Q: What does AM05 give for orthorhombic SnSi2O6 (C222, #21)?
A: The calculated electronic band gap is 3.24 eV.